- CuMg3Sc4 (space group No. 123), (110)-oriented surface, film 11.5 angstroms in thickness: r2SCAN+D3(BJ) (remark: doubtful: it includes the strain energy of another functional's geometry) E_surf 1.40 J m-2